formula, symmetry, case, functional, theoretical band gap [eV]
monoclinic HfS6TiZr, No. 8, "freestanding sheet, 2L", r2SCAN+D3(BJ), 0.9